| crystal | theory | remark | rate per path of hopping along the step's foot (25 °C) [s⁻¹] | rate per path of hopping along the step's foot (100 °C) [s⁻¹] | rate per path of hopping along the step's foot (250 °C) [s⁻¹] | rate per path of hopping along the step's foot (400 °C) [s⁻¹] |
|---|---|---|---|---|---|---|
| isolated Nb(ads) at step B (triangular microfacet) of Pd(111) | transition-state theory on PBEsol | the same calculation in r2SCAN+rVV10 missed its lab check on barriers; the adatom is metastable, as it's lower once it enters or rearranges the surface; the program warned about an electronic state; the prefactor is assumed, and may be tenfold off | 730000 | 1.6e+07 | 5.7e+08 | 4.1e+09 |